## Sc6SnP2S3 (C2/m)
r2SCAN meta-GGA results
enthalpy of formation: -1.72 eV/atom